With PET-MAD-S 1.6+D3(BJ) (machine-learned potential), we obtain for CsPbSe₃ in P-1, triclinic a GH of 7.44 GPa, an E_VRH of 19.16 GPa, a VRH Poisson's ratio of 0.288, a longitudinal acoustic velocity (polycrystalline average) of 2.197 km/s, a polycrystalline transverse sound velocity of 1.198 km/s and a Debye temperature ΘD from the average sound velocity of 119.4 K.
With r2SCAN+D4, we obtain for Cu₂C₄N₂H₄IBr in P1, triclinic (remark: doubtful: it includes the strain energy of another functional's geometry) a ΔE_mix vs. P-1 CuC₂NH₂Br and P-1 CuC₂NH₂I of 3.245 meV atom⁻¹.
Calculations on RuSi in P4/nmm, tetragonal (in the unit cell of PtSi) with OFR2 yield an average DOS within approximately ±0.2 eV of the Fermi level of 0.792 states/eV per atom, a mean Fermi velocity ⟨vF⟩ of 3.179 10⁵ m/s, a spin polarization around the Fermi energy of 8.88 % and a maximum spin magnetic moment on a single atom of 0.476 Bohr magnetons.
With SevenNet-l3i5 (machine-learned potential), we obtain for Ti4CoIrAl4 in P-1 a polycrystalline transverse sound velocity of 2.535 km/s and a Debye temperature ΘD from the average sound velocity of 346.0 K.
Calculations on Ta₂V₂WCr in P4mm, tetragonal with PET-OMat-S (machine-learned potential) yield a C44 of 20.31 GPa, a VRH Poisson's ratio of 0.412, a longitudinal acoustic velocity (polycrystalline average) of 4.453 km/s, a polycrystalline transverse sound velocity of 1.720 km/s and a Debye temperature ΘD from the average sound velocity of 234.4 K.
With DFT (PBEsol), we obtain for ordered Ga₀.₅Al₀.₅BP₂ in Amm2, orthorhombic (remark: doubtful) an electron effective mass m* of 0.48 m0.
Calculations on PdNiCu₄ in P4/mmm, tetragonal with DFT (PBEsol) yield a C33 of 192.0 GPa, a C44 of 115.0 GPa, an isotropically averaged Drude plasma energy of 6.375 eV, an in-plane Drude plasma frequency of 6.528 eV, an ωp ∥ c of 6.059 eV and a directionally averaged resistivity–mean free path product of 7.758 10⁻¹⁶ Ω m².
Calculations on Ti₂AgAl₃ in Cmmm, orthorhombic with DFT (PBEsol) yield a longitudinal acoustic velocity (polycrystalline average) of 6.480 km/s, a polycrystalline transverse sound velocity of 3.689 km/s and a Debye temperature ΘD from the average sound velocity of 486.7 K.